DFT-r2SCAN predicts that Co$_{4}$AlN$_{5}$ [I$\bar{4}$] has a density of 5.55 g/cm³, an energy above competing phases of 227 meV/atom, a cohesive energy of 4.75 eV/atom and a states at Fermi level of 0.47 per eV per atom.

r2SCAN+rVV10 gives MgSnF$_{6}$ (magnesium hexafluorostannate) [P$\bar{3}$1c] a density of 4.34 g/cm³, an energy above competing phases of 7 meV/atom and a cohesive energy of 4.50 eV/atom.

DFT-r2SCAN predicts that Sc6Pd6CuAl16 [Immm] has a density of 4.91 g/cm³, an energy above competing phases of 6 meV/atom, a cohesive energy of 4.52 eV/atom and a states at Fermi level of 0.41 per eV per atom.

r2SCAN+rVV10 predicts that NbXeF7 [P-1] has a density of 3.97 g/cm³, an energy above competing phases of 13 meV/atom and a cohesive energy of 3.90 eV/atom.